{"formula": "wurtzite AlN", "sg": "P63mc", "case": "interstitial B, charge +1, no free-carrier scattering, averaged over directions", "xc": "PBEsol (partly with r2SCAN force constants) + T-matrix and Boltzmann transport", "remark": "the same calculation in r2SCAN missed its lab check on dopants that give free carriers; the defect's scattering is probably a little low", "lattice thermal conductivity (LTC) with 1 × 10^17 defects/cm^3 at T = 300 K [W/m-K]": 312, "phonon heat conductivity for 1 × 10¹⁸ defects per cubic centimetre at 300 K [W/m-K]": 305, "lattice thermal conductivity at 300 K for a defect concentration of 1 × 10¹⁹ cm⁻³ [W/m-K]": 259, "kph (300 K, defect conc. 1e20 cm⁻³) [W/m-K]": 142, "phononic thermal conductivity at 300 K with 1 × 10²¹ defects per cubic centimetre [W/m-K]": 52.3}
{"formula": "4H-SiC", "sg": "P63mc", "case": "Cr on C's site, 4H polytype, quasi-cubic (k) C site, charge +1, 3 unpaired electrons, Cr relaxed off the site, like an interstitial beside a vacancy, no free-carrier scattering, 1e20 defects/cm³, averaged over directions", "xc": "PBEsol (partly with r2SCAN force constants) + T-matrix and Boltzmann transport", "remark": "the same calculation in r2SCAN missed its lab check on dopants that give free carriers; the defect's scattering is probably a little low; leaves out scattering by the defect's spin or reorientation; from a small supercell, whose images affect the defect strongly", "lattice thermal conductivity at 300 K with a boundary scattering length of 20 nm [W/m-K]": 21.1, "lattice thermal conductivity at 300 K with a boundary scattering length of 100 nm [W/m-K]": 39.2, "lattice thermal conductivity at 300 K with a boundary scattering length of 1000 nm [W/m-K]": 62.2}
{"formula": "alpha-Al2O3", "case": "copper-on-aluminum substitution (CuAl), neutral, 2 unpaired electrons, averaged over directions", "xc": "PBEsol (partly with r2SCAN force constants) + T-matrix and Boltzmann transport", "remark": "the same calculation in r2SCAN missed its lab check; leaves out scattering by the defect's spin or reorientation", "lattice thermal conductivity (LTC) with 1 × 10^17 defects/cm^3 at T = 300 K [W/m-K]": 36.5, "phonon heat conductivity for 1 × 10¹⁸ defects per cubic centimetre at 300 K [W/m-K]": 36.4, "lattice thermal conductivity at 300 K for a defect concentration of 1 × 10¹⁹ cm⁻³ [W/m-K]": 35.9, "kph (300 K, defect conc. 1e20 cm⁻³) [W/m-K]": 31.9, "phononic thermal conductivity at 300 K with 1 × 10²¹ defects per cubic centimetre [W/m-K]": 20.5}
{"formula": "MgO", "sg": "Fm-3m, no. 225", "case": "phosphorus interstitial defect (P_i), charge +3, no free-carrier scattering, 1e20 defects/cm³", "xc": "r2SCAN + T-matrix and Boltzmann transport", "remark": "this method missed its lab check on dopants that give free carriers; the defect's scattering is probably a little low", "lattice thermal conductivity at 300 K with a boundary scattering length of 20 nm [W/m-K]": 12.8, "lattice thermal conductivity at 300 K with a boundary scattering length of 100 nm [W/m-K]": 17.9, "lattice thermal conductivity at 300 K with a boundary scattering length of 1000 nm [W/m-K]": 23.4}
{"formula": "zinc-blende InP", "sg": "F-43m, no. 216", "case": "vacant In lattice site, charge -3, no free-carrier scattering, 1e20 defects/cm³", "xc": "HSE06 (partly with r2SCAN force constants) + T-matrix and Boltzmann transport", "remark": "the same calculation in r2SCAN missed its lab check on dopants that give free carriers; the defect's scattering is probably a little low; the change in the bonds probably reaches beyond the atoms calculated; from a small supercell, whose images affect the defect strongly; a lower structure may have been missed; this charge state may not be the stable one", "lattice thermal conductivity at 300 K with a boundary scattering length of 20 nm [W/m-K]": 2.97, "lattice thermal conductivity at 300 K with a boundary scattering length of 100 nm [W/m-K]": 5.24, "lattice thermal conductivity at 300 K with a boundary scattering length of 1000 nm [W/m-K]": 8.82}
{"formula": "diamond cubic Si", "case": "substitutional bromine (BrSi), charge +1, no free-carrier scattering, 1e20 defects/cm³", "xc": "r2SCAN + T-matrix and Boltzmann transport", "remark": "this method missed its lab check on dopants that give free carriers; rough, as its electronic state depends on the k-points", "lattice thermal conductivity at 300 K with defect scattering from the mass difference only [W/m-K]": 97.9, "κL (300 K, defect IFC perturbation only) [W/m-K]": 75.1}
{"formula": "c-In2O3", "case": "iron-on-indium substitution (FeIn), S6-symmetric In site, neutral, 5 unpaired electrons, 1e20 defects/cm³", "xc": "r2SCAN + T-matrix and Boltzmann transport", "remark": "this method missed its lab check; leaves out scattering by the defect's spin or reorientation", "lattice thermal conductivity at 300 K with a boundary scattering length of 20 nm [W/m-K]": 3.72, "lattice thermal conductivity at 300 K with a boundary scattering length of 100 nm [W/m-K]": 6.22, "lattice thermal conductivity at 300 K with a boundary scattering length of 1000 nm [W/m-K]": 10.5}
{"formula": "c-BAs", "case": "nickel interstitial defect (Ni_i), neutral", "xc": "PBEsol (partly with r2SCAN force constants) + T-matrix and Boltzmann transport", "remark": "the same calculation in r2SCAN missed its lab check", "lattice thermal conductivity (LTC) with 1 × 10^17 defects/cm^3 at T = 300 K [W/m-K]": 1250, "phonon heat conductivity for 1 × 10¹⁸ defects per cubic centimetre at 300 K [W/m-K]": 1160, "lattice thermal conductivity at 300 K for a defect concentration of 1 × 10¹⁹ cm⁻³ [W/m-K]": 738, "kph (300 K, defect conc. 1e20 cm⁻³) [W/m-K]": 208, "phononic thermal conductivity at 300 K with 1 × 10²¹ defects per cubic centimetre [W/m-K]": 50.8}